Ba2PdO3 (Immm), neutral O vacancy (V(O)) (next to 2 Pd), 30-atom cell, from the pure elements
functional: DFT (PBE)
formation enthalpy: 2.72 eV

Co2Pd, thin film exposing the (110) face, about 7 Å thick ({100} on the underlying cubic axes)
functional: rVV10
theoretical E_gap: 0.00 eV

(111)-oriented cubic Mg2Sn surface, 7.8 Å film
functional: PBEsol+D3(BJ)
theoretical E_gap: 0.45 eV
experimental value: bulk Mg2Sn (antifluorite, Fm-3m): band gap = 0.21 eV (298 K)

MoRu (P-6m2), neutral Mo-on-Ru antisite, 36-atom cell, Mo-rich
functional: PET-OMat-S (machine-learned potential)
formation enthalpy: 0.82 eV

(110)-oriented Ni3Al4 surface (C2/m), 3.6 Å film
functional: rev-vdW-DF2
remark: doubtful: it includes the strain energy of another functional's geometry
surface formation energy: 1.77 J/m^2

ZrTiGe2O8 (Immm)
functional: DFT (PBEsol)
arithmetic mean of the Voigt and Reuss shear moduli: 112.3 GPa
modulus of elasticity (Hill average): 287.9 GPa
ΔH_mix relative to TiGeO4 (Cmmm) and ZrGeO4 (Cmmm): 5.720 meV per atom

(110)-oriented SnSSe surface (I4_1md), 10.6 Å film
functional: DFT-LDA
surface formation energy: 0.43 J/m^2

Nb3Al8 (C2/m)
functional: PET-OMat-S (machine-learned potential)
formation energy per atom: -0.36 eV/atom